{"formula": "La6CoO12", "sg": "R-3", "xc": "r²SCAN+rVV10", "magnetic moment [μB/atom]": 0.16}
{"formula": "lanthanum zinc nickel oxide La2ZnNiO6", "sg": "#148", "xc": "DFT-r2SCAN", "magnetic moment [μB/atom]": 0.00}
{"formula": "lanthanum platinum silicide La3Pt2Si3", "sg": "#63", "xc": "DFT-r2SCAN", "magnetic moment [μB/atom]": 0.00}
{"formula": "Sr2ZnSi2O7", "sg": "#113", "xc": "r²SCAN+rVV10", "magnetic moment [μB/atom]": 0.00}
{"formula": "intermetallic TlIn9Sn2", "sg": "#191", "xc": "r²SCAN+rVV10", "magnetic moment [μB/atom]": 0.00}
{"formula": "Cu3VSe2S2", "sg": "#35", "xc": "DFT-HSE06", "magnetic moment [μB/atom]": 0.00}
{"formula": "NaCuSn3", "sg": "I4mm", "xc": "DFT-r2SCAN", "magnetic moment [μB/atom]": 0.00}
{"formula": "Y4Ir2Pb5", "sg": "P2/m", "xc": "DFT-r2SCAN", "magnetic moment [μB/atom]": 0.00}
{"formula": "aluminum tin oxide AlSn15O32", "sg": "#69", "xc": "B3LYP", "remark": "the magnetic order is undecided", "magnetic moment [μB/atom]": 0.02}
{"formula": "thorium iridium silicide ThIrSi3", "sg": "#107", "xc": "DFT-r2SCAN", "magnetic moment [μB/atom]": 0.00}
{"formula": "AgCu16Hg8Si7Te24S8", "sg": "#8", "xc": "r²SCAN+rVV10", "magnetic moment [μB/atom]": 0.00}
{"formula": "lutetium tantalum oxide LuTa7O19", "sg": "#188", "xc": "DFT-HSE06", "magnetic moment [μB/atom]": 0.00}
{"formula": "intermetallic SrAu5Zn", "sg": "#119", "xc": "DFT-r2SCAN", "magnetic moment [μB/atom]": 0.00}
{"formula": "intermetallic Sc5Au4Tl", "sg": "#166", "xc": "DFT-r2SCAN", "magnetic moment [μB/atom]": 0.00}
{"formula": "Ga7Nb8BO32", "sg": "#8", "xc": "r²SCANh", "magnetic moment [μB/atom]": 0.00}
{"formula": "FeRh36Sn23", "sg": "R3", "xc": "DFT-r2SCAN", "remark": "the magnetic order is undecided", "magnetic moment [μB/atom]": 0.08}
{"formula": "Tl4SrCl6", "sg": "R-3c", "xc": "r²SCAN+rVV10", "magnetic moment [μB/atom]": 0.00}
{"formula": "Nb6GeSb", "sg": "Pm-3", "xc": "DFT-r2SCAN", "magnetic moment [μB/atom]": 0.00}
{"formula": "Zn2InSbO6", "sg": "R3", "xc": "r²SCAN+rVV10", "magnetic moment [μB/atom]": 0.00}
{"formula": "Ba2Pb(AsO4)2", "sg": "#166", "xc": "DFT-r2SCAN", "magnetic moment [μB/atom]": 0.00}
{"formula": "intermetallic Li3Ir2Al3", "sg": "#160", "xc": "DFT-r2SCAN", "magnetic moment [μB/atom]": 0.00}
{"formula": "BiIn15Te8Se16", "sg": "#8", "xc": "HSEsol", "magnetic moment [μB/atom]": 0.00}
{"formula": "intermetallic W2OsAl2", "sg": "#139", "xc": "DFT-r2SCAN", "magnetic moment [μB/atom]": 0.00}
{"formula": "thulium tantalum vanadium carbide Tm7Ta8VC16", "sg": "#2", "xc": "DFT-r2SCAN", "remark": "4f moments left out", "magnetic moment [μB/atom]": 0.00}
{"formula": "intermetallic Er4Pd3Cu", "sg": "#229", "xc": "DFT-r2SCAN", "remark": "4f moments left out", "magnetic moment [μB/atom]": 0.00}
{"formula": "Ti9GeO20", "sg": "#12", "xc": "DFT-r2SCAN", "magnetic moment [μB/atom]": 0.00}
{"formula": "intermetallic ScPtZn2", "sg": "#59", "xc": "DFT-r2SCAN", "magnetic moment [μB/atom]": 0.00}
{"formula": "BiCuOSe", "sg": "#129", "xc": "r²SCAN+rVV10", "magnetic moment [μB/atom]": 0.00}
{"formula": "Nb2C", "sg": "Pnma", "xc": "DFT (LDA)", "magnetic moment [μB/atom]": 0.00}
{"formula": "barium zirconium titanium oxide Ba8Zr7TiO24", "sg": "#99", "xc": "r²SCAN0", "magnetic moment [μB/atom]": 0.00}
{"formula": "silver zinc indium sulfide Ag2ZnIn2S5", "sg": "#8", "xc": "DFT-HSE06", "magnetic moment [μB/atom]": 0.00}
{"formula": "spinel Y2ZnS4", "xc": "DFT-r2SCAN", "magnetic moment [μB/atom]": 0.00}